compound  symmetry  system  theory  remark  result
Cs2YbCl4  I4/mmm  -  HSE06  doubtful  calculated E_gap 2.77 eV
Cs2PoCl2Br4  I4/mmm, no. 139  (101) surface plane, 6.3 Å film  SCAN+rVV10  doubtful: it includes the strain energy of another functional's geometry  γ_surf 0.12 J m-2
Ta2MoPd  P4/mmm  -  PBEsol  -  B0 231 GPa
ScHf2Pt2  P4/mbm  neutral Hf-on-Sc antisite, 30-atom cell  vdW-DF2  -  density of electronic states g(E) within roughly 0.4 eV on either side of the Fermi level 0.971 states/eV per atom